DFT results

Crystal	Space group	Case	Method	Remark	Isotropic hyperfine parameter a(⁶⁹Ga) [MHz]	Ga-69 dipolar hyperfine constant A$_{dip}$ (A∥ = A$_{iso}$ + 2A_dip) [MHz]
monoclinic gallium oxide	-	P substitutional on O (P$_{\mathrm{O}}$), charge 0, spin 1/2, on the O site with 3 Ga at a mean 1.91 Å, about Cs symmetry, nucleus: Ga with 6 O at 1.94 to 2.08 Å, 4.51 Å from the atom with the most spin, mean of 2 alike	PBEsol on HSE06 geometries	this charge is never the stable one; the isotropic part lacks core polarization	26.9	2.18
IGZO (InGaZnO$_4$)	P2/m	Sn-vacancy pair (Sn$_{\mathrm{Ga}}$–V$_{\mathrm{Ga}}$), Ga and Zn ordered in rows, charge -1, spin 1/2, about C1 symmetry, nucleus: Ga with 5 O at 1.85 to 2.21 Å, 1.88 Å from the atom with the most spin	DD-PBE0 on HSE06 geometries	this charge is never the stable one; the isotropic part lacks core polarization	-90.8	-0.79
α-gallium nitride	-	Cu substitutional on Ga (Cu$_{\mathrm{Ga}}$), charge 0, spin 1, about Cs symmetry, nucleus: Ga with 4 N at 1.94 to 1.96 Å, 3.18 Å from the atom with the most spin	hybrid DFT (HSE06)	the isotropic part lacks core polarization	-19.6	1.50